Simulation summary

gaseous BMe2(SMe) (name: (methanethiolato)dimethylborane) was studied in ωB97M-V without VV10//ωB97X-D3(BJ), where its μ equals 1.42 D.
Within r2SCAN meta-GGA, ZrO2:Ge (Pca2₁, Ge on 6.25% of cation sites) (biaxially strained (0%) (001) film, single Zr30Ge2O64 SQS, coherent polarization reversal through the tetragonal structure) (remark: not checked against measurements) is found to have a polarization switching barrier of 20.0 meV per formula unit, a reaction energy of polarization switching, E_final − E_initial, without dopant rearrangement of 10.4 meV per formula unit and a Ps = ΔP/2 along the c axis of 40.6 μC/cm².
Within DFT (PBEsol), the band of the rock of CH3 bonded to C (mixed with the rock of CH3 bonded to N; rock of CH2 bonded to C and N; the highest in wavenumber of 4 such; 2 modes per cell) at the reacting site after the step Hf(NEtMe)4 → Hf(NEtMe)3* + NEtMe* on bare beta-Si3N4 (0001) (1.5 nm² supercell) (remark: such values missed their lab check in r2SCAN+rVV10; the product may have lower forms) is found to have an intensity-weighted ⟨ν̃_harm⟩ of 1178 1/cm.
a cluster of 2 Bi atoms on the bare (0001) surface of α-Al2O3 (lowest-energy structure found, unreacted with the surface) was studied in HSE06+D3(BJ)//r2SCAN+rVV10 (remark: the same calculation in r2SCAN+rVV10 missed its lab check; the flat form isn't level), where its Eb = [n E_adatom/slab − E_cluster/slab − (n − 1) E_slab]/n equals 1.02 eV, its dissociation energy for loss of one atom as an isolated adatom equals 2.04 eV and its E_bind per atom, free-atom reference (positive = stable) equals 2.06 eV.
Within rev-vdW-DF2, Ru(0001) with adsorbed cyclo-C(CHC)CCCHCH (remark: this method missed its lab check) is found to have an E_form using CH4 gas and H2 gas as references of 7.39 eV.
a freestanding Hf0.5Zr0.5O2 membrane with (111) faces and 8 cation layers, derived from the polar oIII polymorph (Pca2_1) (polar along c, Hf and Zr ordered in alternate layers, positive face with 4 adsorbed H2O minus 1 H⁺, negative face with 4 adsorbed H2O plus 1 H⁺, all per 45 Å²) was studied in r2SCAN+rVV10 (remark: not checked against measurements), where its layer-averaged cation Bader charge (cation layer 1, numbered from the positive face of the polarisation) equals 2.67 e, its layer-averaged cation Bader charge (cation layer 2, numbered from the positive face of the polarisation) equals 2.68 e, its layer-averaged cation Bader charge (cation layer 3, numbered from the positive face of the polarisation) equals 2.67 e, its layer-averaged cation Bader charge (cation layer 4, numbered from the positive face of the polarisation) equals 2.67 e, its layer-averaged cation Bader charge (cation layer 5, numbered from the positive face of the polarisation) equals 2.67 e and its layer-averaged cation Bader charge (cation layer 6, numbered from the positive face of the polarisation) equals 2.67 e.
Cu on the Ga site in wurtzite GaN (spin magnetic moments of 2 and 1 μB in charge states 0 and -1, respectively) was studied in HISS (remark: such values missed their lab check), where its vertical luminescence energy for conduction-band electron capture, initial defect charge 0 equals 2.20 eV, its optical ionization energy (vertical) for electron detrapping from charge -1 equals 3.46 eV, its vertical emission energy for radiative capture of a hole by the defect in charge state -1 equals 0.60 eV and its E_abs for hole photoemission to the valence band from q = 0 (vertical) equals 1.86 eV.
An O atom (of a hydroxyl; neighbours In at 2.12 Å (which has 5 O), In at 2.28 Å (6 O), In at 2.30 Å (6 O); H at 0.987 Å; 0.99 Å from the defect) at interstitial H (charge +1; as a hydroxyl; nearest metals In at 2.4 Å, Ga at 2.7 Å, In at 2.7 Å, In at 2.8 Å and In at 2.9 Å) in amorphous indium gallium oxide with an atomic In:Ga ratio of 3:1 was studied in r2SCAN with a full core hole (remark: such values missed their lab check; a learned potential made the glass), where its change in oxygen K-edge X-ray absorption onset energy from that of the same atom without the defect equals 2.36 eV and its shift in the center of gravity of the O K-edge absorption relative to the same atom without the defect equals 0.88 eV.
AlI adsorbed on Al-terminated Al3Ti(110) was studied in rev-vdW-DF2, where its change in zero-point energy upon adsorption equals 0.03 eV, its net charge of the adsorbed species by Bader analysis equals -0.26 e, its ΔΦ upon adsorption (1 adsorbate per 1.4 nm²) equals 0.18 eV and its ω_max of the adsorbate (harmonic) equals 409 1/cm.
CHC-covered Mo/Si-terminated tetragonal MoSi2(110) (1.25 nm² surface supercell) was studied in rev-vdW-DF2 (remark: at best metastable in rev-vdW-DF2; lies above a mixture of thinner and denser layers in rev-vdW-DF2), where its work function Φ at 7.2 nm⁻² equals 4.38 eV and its average Bader charge per adsorbate at a coverage of 7.2 nm⁻² equals -1.10 e.
Within DFT (PBEsol), F-doped Σ3 (112)[1-10] symmetric tilt grain boundary of fcc Al (1 solute atom per 0.78 nm²) (remark: only its sign in r2SCAN was checked against measurements) is found to have a Rice-Wang strengthening energy per solute atom (positive = strengthening, negative = embrittling), solute left at its as-cleaved site of -0.65 eV.
HfO2 in the tetragonal P42/nmc structure with Sr replacing 6.25% of the cations, charge-balanced by vacancies on 3.12% of the O sites (fully relaxed, single Hf30Sr2O62 SQS) was studied in r2SCAN meta-GGA (remark: not checked against measurements; the tetragonal cell is distorted, and is tetragonal only on average), where its short lattice constant of the pseudocubic cell equals 5.103 angstrom, its bpc (apc ≤ bpc ≤ cpc) equals 5.121 angstrom and its maximum pseudocubic lattice parameter equals 5.171 angstrom.
Within DD-RSH-CAM, a Pt interstitial defect in 3C-CSi (#216) (remark: a lower state may be missing; this method missed its lab check on levels) is found to have an E_ZPL (hole capture, initial charge 0) of 1.32 eV, a lattice reorganization energy λ (h⁺ capture, initial q = 0) of 0.32 eV, a mean phonon energy of the q → q + 1 hole-capture transition with q = 0 of 72 meV, a lower-bound Huang-Rhys factor for capture of a hole by the defect with charge 0 of 4.4, a classical barrier ΔEb for non-radiative hole capture in the 0 charge state of 0.79 eV and a peak photon energy emitted if hole capture by the 0 charge state is radiative of 1.01 eV.
Within ωB97M-V//ωB97X-D3(BJ), gaseous TaOCl (name: chlorooxotantalum) is found to have a Ta(6s) character of the attached electron's orbital at the anion's equilibrium geometry of 67 %, a Ta(5d) character of the attached electron's orbital at the anion's equilibrium geometry of 22 %, an added-electron orbital character not attributable to occupied free-atom shells (geometry-optimized anion) of 7 % and a root-mean-square (RMS) radius of the orbital occupied by the extra electron in the geometry-optimized anion of 2.0 angstrom.
Within ωB97M-V//r2SCAN+rVV10, acetic acid adsorbed on hydroxylated wurtzite ZnO(10-10), with 3.0 terminal OH, 3.0 bridging OH and 3.0 H2O per nm² (not dissociated, surface concentration 0.75E14 cm-2) (remark: not checked against measurements; at best metastable, as a reacted form is lower in r2SCAN+rVV10) is found to have an adsorption energy (negative if bound) of -0.80 eV.
Si hopping between interstitial positions in AlCTi2 (#194) was studied in r2SCAN meta-GGA, where its μ(Si) at the transition state equals 0.0 μ_B, its defect relaxation volume in the saddle-point configuration equals 7.9 Å3, its closest Si-Al contact in the saddle-point configuration equals 2.32 angstrom and its closest Si-Ti contact in the saddle-point configuration equals 2.60 angstrom.